Calculated properties

* zinc-blende GaSb (space group F-43m), Ru on Ga's site: DD-RSH-CAM minimum Ru–Sb interatomic distance in charge state -2 2.50 angstrom, off-center displacement of Ru (charge state -2) 0.25 angstrom